BaSrZrTaO6 [No. 119] by PBEsol -> electronic DOS in a window of about ±0.4 eV centered on the Fermi energy 0.189 states/eV per atom
Nb6Mo5Ni [Immm] by r2SCAN -> electronic DOS in a window of about ±0.4 eV centered on the Fermi energy 0.696 states/eV per atom, G_VRH 85.02 GPa, VRH Young's modulus 225.7 GPa, Voigt-Reuss-Hill Poisson ratio ν_VRH 0.327, longitudinal sound velocity v_l (polycrystalline) 5.974 km s⁻¹, isotropic aggregate V_S 3.027 km s⁻¹